First-principles data

InAl5 in C2/m, (010) surface, 9.1 Å film by PBE -> specific surface energy 0.9 J/m^2
Cs2HgS2 in P2_1/c by PBEsol -> calculated widest gap in the density of states around EF 2.235 eV, calculated E_gap (HOMO-LUMO) 2.235 eV